DFT results

Task: estimate the r2SCAN+rVV10 result for PaOCl3 (C2/m).
Answer: chain–chain binding energy E_bind 152 meV/Å and interchain binding energy without dispersion correction 29 meV/Å

Q: What does r2SCAN+rVV10 give for Pa2O3Cl4 (C2/m)?
A: The chain–chain binding energy E_bind is 190 meV/Å.

Q: What does r2SCAN+rVV10 give for AlPS4 (P-42c)?
A: The chain–chain binding energy E_bind is 116 meV/Å.